First-principles data

## RuCoNi2Si8 in #99, biaxially strained by +0.5% in the (001) plane
PBE results
electronic density of states near the Fermi level (within about 0.4 eV): 0.302 states/eV per atom
E_strain: 0.402 meV/atom
direction-averaged in-plane stress σip (positive for tension): 0.797 GPa

## Ru2CoPdSi8 in #166
PBE results
electronic density of states near the Fermi level (within about 0.4 eV): 0.405 states/eV per atom

## SrIrCd4 in #51, biaxially strained by +3% in the (001) plane
PBEsol results
electronic density of states near the Fermi level (within about 0.4 eV): 0.448 states/eV per atom
E_strain: 9.690 meV/atom
direction-averaged in-plane stress σip (positive for tension): 2.184 GPa

## CoCuTe4 in #14, biaxially strained by +1.5% in the (001) plane
PW91 results
electronic density of states near the Fermi level (within about 0.4 eV): 0.461 states/eV per atom
E_strain: 4.120 meV/atom
direction-averaged in-plane stress σip (positive for tension): 1.869 GPa

## TiNbN2 in #227
PBE results
electronic density of states near the Fermi level (within about 0.4 eV): 0.442 states/eV per atom
GH: 155.2 GPa
Young's modulus E in the Hill approximation: 395.6 GPa
maximum zone-centre phonon frequency ω_max of the modelled cell: 557.5 cm⁻¹
energy relative to the ordered P4/mmm structure: -14.40 meV/atom
νH: 0.275

## Au3InBi4 in #164
PBEsol results
electronic density of states near the Fermi level (within about 0.4 eV): 0.427 states/eV per atom

## KAg3Se2 in #12, biaxially strained by +0.8% in the (010) plane
PBEsol results
remark: doubtful
electronic density of states near the Fermi level (within about 0.4 eV): 0.057 states/eV per atom

## HfZr2VN4 in #25, non-spin-polarized
r2SCAN results
electronic density of states near the Fermi level (within about 0.4 eV): 0.478 states/eV per atom

## HfZr2TiN4 in #10
PBE results
electronic density of states near the Fermi level (within about 0.4 eV): 0.368 states/eV per atom
energy relative to the ordered Cmmm structure: -14.21 meV/atom

## RbAg4In6 in #187
LDA (VWN) results
electronic density of states near the Fermi level (within about 0.4 eV): 0.334 states/eV per atom

## La2IrIn8 in #123
AM05 results
electronic density of states near the Fermi level (within about 0.4 eV): 0.417 states/eV per atom

## MnFeCr4S8 in F-43m
PBEsol results
remark: not the ground state
electronic density of states near the Fermi level (within about 0.4 eV): 0.521 states/eV per atom
spin polarization near EF: -20.72 %
largest local spin magnetic moment μ_spin: 4.016 Bohr magnetons

## VGe2Sb in P3m1, at 4 GPa
rev-vdW-DF2 results
electronic density of states near the Fermi level (within about 0.4 eV): 0.722 states/eV per atom

## NbWSe4 in P-3m1, -2.4% biaxial strain in the (0001) plane
r2SCAN+D3(BJ) results
electronic density of states near the Fermi level (within about 0.4 eV): 0.387 states/eV per atom
E_strain: 17.80 meV/atom
direction-averaged in-plane stress σip (positive for tension): -5.716 GPa

## beta-cobalt metal, non-spin-polarized
r2SCAN results
electronic density of states near the Fermi level (within about 0.4 eV): 1.953 states/eV per atom

## WGe2SiO8 in #71, biaxially strained by +1.2% in the (001) plane
PBE results
electronic density of states near the Fermi level (within about 0.4 eV): 0.230 states/eV per atom
E_strain: 4.109 meV/atom
direction-averaged in-plane stress σip (positive for tension): 5.773 GPa

## TaNbCN in #8, ordering with Cm symmetry, 75% of pairs unlike
PW91 results
electronic density of states near the Fermi level (within about 0.4 eV): 0.500 states/eV per atom

## Ni5Ge3 in #15, +2% axial strain in the [001] direction
LDA results
electronic density of states near the Fermi level (within about 0.4 eV): 0.511 states/eV per atom
E_strain: 2.656 meV/atom
stress along the uniaxial loading direction (positive for tension): 3.577 GPa

## CrVAs2Cl2 in #187, -1% axial strain in the [11-20] direction
rev-vdW-DF2 results
remark: doubtful
electronic density of states near the Fermi level (within about 0.4 eV): 0.620 states/eV per atom
E_strain: -0.220 meV/atom
stress along the uniaxial loading direction (positive for tension): -0.586 GPa

## Ru2CoSn in #131
PBE results
electronic density of states near the Fermi level (within about 0.4 eV): 1.292 states/eV per atom
spin polarization near EF: -27.48 %
largest local spin magnetic moment μ_spin: 1.994 Bohr magnetons

## Li7ZrO6 in #146
r2SCAN results
electronic density of states near the Fermi level (within about 0.4 eV): 0.397 states/eV per atom

## HfZr5N6 in #12, biaxially strained by +0.75% in the (010) plane
r2SCAN results
electronic density of states near the Fermi level (within about 0.4 eV): 0.308 states/eV per atom
E_strain: 1.994 meV/atom
direction-averaged in-plane stress σip (positive for tension): 3.769 GPa

## Sn in Pm-3m
PBEsol results
electronic density of states near the Fermi level (within about 0.4 eV): 0.547 states/eV per atom

## ZrVSe4 in #7, biaxially strained by -1.2% in the (001) plane
LDA results
electronic density of states near the Fermi level (within about 0.4 eV): 0.383 states/eV per atom
spin polarization near EF: 68.83 %
largest local spin magnetic moment μ_spin: 1.488 Bohr magnetons